Within SevenNet-l3i5 (machine-learned potential), As1 Ga4 P2 Sb1 (space group P3m1, no. 156) (-1.5% biaxial strain parallel to (0001)) is found to have an energy relative to the unstrained cell of 4.157 meV/atom and a mean in-plane stress, positive in tension of -1.950 GPa.
AgSO4 (silver(II) sulfate) (space group I-4, no. 82) was studied in r2SCAN meta-GGA (remark: doubtful: a missing or small moment may come from starting with too little spin, or none), where its density of states within about 0.2 eV of the Fermi level equals 0.611 states/eV per atom.